Computed values

Within r2SCAN, an O atom (bonded to 2 Ga and 1 Zn; 3.78 Å from the defect) at an O vacancy (charge +2; the missing O was bonded to 1 In, 1 Ga and 2 Zn; nearest metals Ga at 1.9 Å, In at 2.1 Å, Zn at 2.5 Å, Zn at 2.5 Å and In at 3.7 Å) in amorphous InGaZnO4 (cooled at 3 K/ps) (remark: such values missed their lab check; a learned potential made the glass) is found to have a ¹⁷O C_Q of 5.50 MHz and an EFG asymmetry parameter η of 0.59.